First-principles data

crystal; symmetry; theory; result
cubic Os4Nd3Ge13; Pm-3n; DFT-r2SCAN; "Os–Ge nearest-neighbor distance 2.50 Å; shortest Ge–Ge distance 2.63 Å; Nd–Os nearest-neighbor distance 3.23 Å"
orthorhombic BiBa2As; Cmcm; r2SCAN+rVV10; "Bi–As nearest-neighbor distance 2.81 Å; Ba–As nearest-neighbor distance 3.35 Å"
Cu2Br3Cl; C2/m; r2SCAN+U+rVV10; "Cu–Cl nearest-neighbor distance 2.31 Å; Cu–Br nearest-neighbor distance 2.41 Å"
HfPdCu2; Pmmn; DFT-r2SCAN; "shortest Cu–Cu distance 2.63 Å; Pd–Cu nearest-neighbor distance 2.64 Å; Hf–Pd nearest-neighbor distance 2.70 Å"